Computed values

compound; symmetry; case; theory; remark; result
KZn4P3; R-3m; P vacancy, site 6c at 0 0 0.27, in the growth that favours it most; r2SCAN with HSE06 band edges; further charges may be stable; "formation energy with Fermi level at valence band top (charge +3) 0.94 eV; formation energy with Fermi level at valence band top (charge +1) 0.66 eV; formation energy with Fermi level at valence band top (charge 0) 1.84 eV"
zinc-blende ZnS; -; interstitial chlorine (Cl_i) diffusion, +1 charge state; hybrid DFT (HSE06); -; migration barrier (in all three dimensions) 0.89 eV